At the r2SCAN+D3(BJ) level, W4SSe6Te (Cm) (-1.5% biaxial strain in the (100) plane) shows a harmonic mean of the directional hole effective masses of 1.008 m0, a strain energy per atom of 7.162 meV atom⁻¹ and a half-trace of the in-plane stress tensor (compression negative) of -3.694 GPa.

At the DFT-r2SCAN level, Sn$_{2}$NiAg$_{5}$ (Pmm2) (12 GPa) shows a DOS within ~0.2 eV of E$_{F}$ of 0.317 states/eV per atom.

At the PBE+D3(BJ) level, ZnSnAs$_{2}$ (zinc tin arsenide) (R3m) shows a DOS within ~0.2 eV of E$_{F}$ of 0.065 states/eV per atom and a total-energy difference E − E_P3m1 of -15.90 meV atom⁻¹.

At the PBE+D3(BJ) level, PbFCl-type lanthanum oxyiodide (P4/nmm) (remark: doubtful: the result may have an error that comes from the set-up or the analysis) shows an electron effective mass of 1.11 m0.

At the SevenNet-0+D3(BJ) (machine-learned potential) level, ZnCdHgTe$_{3}$ (P3m1) shows a VRH shear modulus G of 8.74 GPa, a polycrystalline Young's modulus (Hill) of 24.52 GPa, an elastic stiffness constant C$_{11}$ of 54.04 GPa, an elastic stiffness constant C$_{12}$ of 35.46 GPa, an elastic stiffness constant C$_{13}$ of 34.14 GPa and an elastic stiffness constant C$_{33}$ of 65.28 GPa.

According to PET-OMat-S (machine-learned potential), Li2MnN2 (P-3m1) (-1.5% uniaxial strain along [1-100]) (remark: without LO-TO splitting) has a highest optical phonon frequency at Γ of 678 cm^-1.

At the DFT-PBEsol level, SrLi$_{4}$Se$_{2}$I$_{2}$ (P4/mmm) (-1% [110] uniaxial strain) shows an average volume per atom of 27.3 Å^3/atom.

According to PBE+D3(BJ), AlBNP (P-6m2) (+2% biaxial strain in the (0001) plane) has a lattice strain perpendicular to the (0001) planes of -0.085 %.